DFT results

crystal; system; functional; remark; result
a 5-layer stack of WS2 in AbA CaC AbA BaB AcA stacking; sites lettered from the bottom, anions in capitals; DFT-LDA; not checked against measurements; "mean on-site electrostatic potential of layer 2 with respect to that of layer 1 (layers labeled from the bottom) 90.2 mV; mean on-site electrostatic potential of layer 3 with respect to that of layer 2 (layers labeled from the bottom) -78.0 mV; mean on-site electrostatic potential of layer 4 with respect to that of layer 3 (layers labeled from the bottom) -0.7 mV; mean on-site electrostatic potential of layer 5 with respect to that of layer 4 (layers labeled from the bottom) -90.0 mV"
4-layer stack of BN in Ab Ca Ab Bc stacking; bottom-up stacking notation, uppercase anions; optB86b-vdW; not checked against measurements; "mean on-site electrostatic potential of layer 2 with respect to that of layer 1 (layers labeled from the bottom) -112.5 mV; mean on-site electrostatic potential of layer 3 with respect to that of layer 2 (layers labeled from the bottom) 140.5 mV; mean on-site electrostatic potential of layer 4 with respect to that of layer 3 (layers labeled from the bottom) 117.9 mV"
a 5-layer stack of MoSe2 in AbA CaC AbA CaC AbA stacking; sites lettered from the bottom, anions in capitals; rev-vdW-DF2 with spin-orbit coupling; not checked against measurements; "mean on-site electrostatic potential of layer 2 with respect to that of layer 1 (layers labeled from the bottom) 61.1 mV; mean on-site electrostatic potential of layer 3 with respect to that of layer 2 (layers labeled from the bottom) -49.8 mV; mean on-site electrostatic potential of layer 4 with respect to that of layer 3 (layers labeled from the bottom) 49.8 mV; mean on-site electrostatic potential of layer 5 with respect to that of layer 4 (layers labeled from the bottom) -61.1 mV"
4-layer stack of InSe in AbbA CaaC AccA CaaC stacking; bottom-up stacking notation, uppercase anions; rev-vdW-DF2 with spin-orbit coupling; not checked against measurements; "mean on-site electrostatic potential of layer 2 with respect to that of layer 1 (layers labeled from the bottom) 28.0 mV; mean on-site electrostatic potential of layer 3 with respect to that of layer 2 (layers labeled from the bottom) -3.9 mV; mean on-site electrostatic potential of layer 4 with respect to that of layer 3 (layers labeled from the bottom) -20.4 mV"
MoS₂ multilayer with 3 layers ordered AbA, BaB, AbA from bottom to top; bottom-up stacking notation, uppercase anions; rev-vdW-DF2; not checked against measurements; "mean on-site electrostatic potential of layer 2 with respect to that of layer 1 (layers labeled from the bottom) 8.5 mV; mean on-site electrostatic potential of layer 3 with respect to that of layer 2 (layers labeled from the bottom) -8.5 mV"
4-layer stack of H-MoTe2 in AbA CaC BcB CbC stacking; bottom-up stacking notation, uppercase anions; optB86b-vdW; not checked against measurements; "mean on-site electrostatic potential of layer 2 with respect to that of layer 1 (layers labeled from the bottom) 63.6 mV; mean on-site electrostatic potential of layer 3 with respect to that of layer 2 (layers labeled from the bottom) 55.5 mV; mean on-site electrostatic potential of layer 4 with respect to that of layer 3 (layers labeled from the bottom) -7.2 mV"
5L-WSe₂ in the AbA/BaB/AcA/CbC/BcB stacking configuration; bottom-up stacking notation, uppercase anions; HSE06 on r2SCAN+rVV10 geometries; not checked against measurements; "mean on-site electrostatic potential of layer 2 with respect to that of layer 1 (layers labeled from the bottom) 7.2 mV; mean on-site electrostatic potential of layer 3 with respect to that of layer 2 (layers labeled from the bottom) -44.9 mV; mean on-site electrostatic potential of layer 4 with respect to that of layer 3 (layers labeled from the bottom) -45.3 mV; mean on-site electrostatic potential of layer 5 with respect to that of layer 4 (layers labeled from the bottom) -8.1 mV"
3-layer stack of MoSi2N4 in AbBcBbA BcCaCcB CbBaBbC stacking; bottom-up stacking notation, uppercase anions; optB86b-vdW; not checked against measurements; "mean on-site electrostatic potential of layer 2 with respect to that of layer 1 (layers labeled from the bottom) 139.3 mV; mean on-site electrostatic potential of layer 3 with respect to that of layer 2 (layers labeled from the bottom) -0.5 mV"
a stack of α-In2Se3-type Ga2Se3 (fourfold side down), α-In2Se3-type Ga2Se3 (fourfold side up) and α-In2Se3-type Ga2Se3 (fourfold side up) (bottom to top) in AbBcA BaCcB CbAaC stacking; sites lettered from the bottom, anions in capitals; DFT-LDA; "not checked against measurements; rough, as the gap is nearly or fully closed"; "mean on-site electrostatic potential of layer 2 with respect to that of layer 1 (layers labeled from the bottom) -13.2 mV; mean on-site electrostatic potential of layer 3 with respect to that of layer 2 (layers labeled from the bottom) 909.5 mV"
stack of α-In2Se3 (fourfold side down), α-In2Se3 (fourfold side down) and α-In2Se3 (fourfold side up) (bottom to top) in AbBcA CaAbC BaCcB stacking; bottom-up stacking notation, uppercase anions; HSE06 on r2SCAN+rVV10 geometries; "not checked against measurements; rough, as the gap is nearly or fully closed"; "mean on-site electrostatic potential of layer 2 with respect to that of layer 1 (layers labeled from the bottom) -1351.4 mV; mean on-site electrostatic potential of layer 3 with respect to that of layer 2 (layers labeled from the bottom) -27.9 mV"
a stack of α-In2Se3-type In2S3 (fourfold side up), α-In2Se3-type In2S3 (fourfold side up) and α-In2Se3-type In2S3 (fourfold side down) (bottom to top) in AcBbA BaCcB CaAbC stacking; sites lettered from the bottom, anions in capitals; DFT-LDA; "not checked against measurements; rough, as the gap is nearly or fully closed"; "mean on-site electrostatic potential of layer 2 with respect to that of layer 1 (layers labeled from the bottom) 1243.0 mV; mean on-site electrostatic potential of layer 3 with respect to that of layer 2 (layers labeled from the bottom) -116.1 mV"